r²SCAN gives Sc2Rh4GaGe (scandium rhodium gallium germanide) [No. 123] a cell volume per atom of 14.8 Å^3/atom. r2SCAN+rVV10 predicts that SrEuAg2Sb2 (strontium europium silver antimonide) [No. 164] has a cell volume per atom of 27.3 Å^3/atom. r²SCAN gives Dy2CoSi2 (dysprosium cobalt silicide) [No. 12] a stiffness matrix element C44 of 78.4 GPa, a stiffness matrix element C55 of 62.0 GPa, a stiffness matrix element C66 of 82.3 GPa, a stiffness matrix element C15 of -11.7 GPa, a stiffness matrix element C25 of 2.7 GPa and a stiffness matrix element C35 of 0.0 GPa. r2SCAN+rVV10 gives Ba2Sn3Sb6 [Pnma] a cell volume per atom of 33.6 Å^3/atom. r²SCAN predicts that the Ag-Zn-Ga compound Ag9ZnGa2 [No. 123] has a ρλ figure of merit along the worst transport axis of 11.7 ×10⁻¹⁶ Ω m². r2SCAN+rVV10 shifted to the HSE06 gap predicts that Tl2AgNbS4 (thallium silver niobium sulfide) [No. 70] has a na(589 nm) of 2.86, a nb(589 nm) of 2.83 and a n (E ∥ c, λ = 589 nm) of 2.90. r²SCAN predicts that the Ca-Pd compound Ca3Pd4 [No. 148] has a formation energy from the elements of -0.62 eV atom⁻¹. r²SCAN predicts that Ba2Pt4ZnGe3 (barium platinum zinc germanide) [No. 115] has a cell volume per atom of 20.8 Å^3/atom. r²SCAN gives Pd4Cu5Au [P4/mmm] an average Bader volume of Pd of 15.6 Å3, an average Bader volume of Cu of 10.8 Å3 and an average Bader volume of Au of 17.7 Å3. r2SCAN+rVV10 gives orthorhombic BaCl2 [Pnma] a shear modulus μ of 14.7 GPa, a modulus of elasticity in tension of 38.9 GPa, a Poisson coefficient of 0.32, a crystallographic density Dx of 3.99 g cm⁻³, a bulk modulus of elasticity of 36.2 GPa and a universal anisotropic index of 0.32. Experiment gives it a density of 3.86 g/cm³ (anhydrous) and a bulk modulus of 47.2 GPa. r²SCAN gives I1 O8 S2 Tl1 [No. 12] an I-site Vzz of -217 ×10²¹ V/m², an electric field gradient asymmetry η at the iodine nucleus of 0.08, an I NQCC (absolute value) of 3610 MHz and a highest NQR transition frequency for I of 1082 MHz. r2SCAN+rVV10 gives C16H12Mn3N2O16 [No. 2] a stiffness matrix element C45 of 5.8 GPa, a stiffness matrix element C46 of -2.7 GPa and a stiffness matrix element C56 of 2.1 GPa.